Simulation summary

the fragmentation of gaseous TaO$_2$(OH) into TaO$_2$ and OH⁻ upon electron capture was studied in ωB97M-V//ωB97X-D3(BJ) (remark: not checked against measurements), where its thermochemical threshold at 0 K equals 3.32 eV.